When CsKAl2Te4 [C2] is calculated with PBEsol+D3(BJ) (remark: doubtful: it includes the strain energy of another functional's geometry), the mixing energy relative to CsAlTe2 and KAlTe2 in the C2/c structure is 14.02 meV per atom.